Task: estimate the r2SCAN+rVV10 result for tetragonal PmTeCl (P4/nmm).
Answer: electron mass (in the ab plane) 0.30 m_e and electron mass (along c) 0.81 m_e

Q: What does r2SCAN+rVV10 give for orthorhombic InBi3S6 (Cmc21)?
A: The electron mass (along a) is 0.46 m_e, the electron mass (along b) is 0.61 m_e and the electron mass (along c) is 1.2 m_e.